crystal; space group; system; method; remark; result
Ca-substituted wurtzite ZnO (50% cation-site substitution); -; fully relaxed, single Zn₂₄Ca₂₄O₄₈ SQS, single domain; PBEsol; "the same calculation in r2SCAN+rVV10 missed its lab check; uncertain, as one strain is very soft"; "piezoelectric constant d33 91.6 pm/V; piezoelectric constant d31 -32.7 pm/V; piezoelectric constant d15 -5.0 pm/V"
NiSi₂; Fm-3m; randomly distributed Cl_Si substitutional defects, Si-site fraction 4%, overall site fraction 2.9/100; r2SCAN on PBEsol geometries; many defects may have changed form on relaxing; density of states at the Fermi level 0.26 states/(eV atom)
Si₃N₄; P31c; α-Si₃N₄-type, (11-20)[0001] shear, other stresses relaxed; r2SCAN; the indices depend on the axes' setting, which may be turned 180° about c from the usual one; "strain energy (at 21% shear strain) 195.4 meV/atom; strain energy (at 24.5% shear strain) 263.3 meV/atom; strain energy (at 28% shear strain) 338.4 meV/atom; strain energy (at 29.8% shear strain) 377.6 meV/atom; strain energy (at 30.6% shear strain) 395.0 meV/atom; strain energy (at 31.5% shear strain) 409.0 meV/atom"
GaAs; -; As on the Ga site next to a B-for-Ga substitution (As_Ga–B_Ga), lowest-energy configuration for each charge state; DD-r2SCAN; -; "relaxation volume (charge +1, Fermi level at the valence band top) -13.2 Å³; relaxation volume (charge +1, Fermi level at the conduction band bottom) 5.1 Å³; slope of the formation energy with tensile biaxial strain in the (001) plane (charge +1, Fermi level at the valence band top, minimum over orientations) 48 meV/%; slope of the formation energy with tensile biaxial strain in the (001) plane (charge +1, Fermi level at the valence band top, maximum over orientations) 82 meV/%; slope of the formation energy with tensile strain under uniaxial stress along [110] (charge +1, Fermi level at the valence band top, minimum over orientations) -10 meV/%; slope of the formation energy with tensile strain under uniaxial stress along [110] (charge +1, Fermi level at the valence band top, maximum over orientations) 57 meV/%"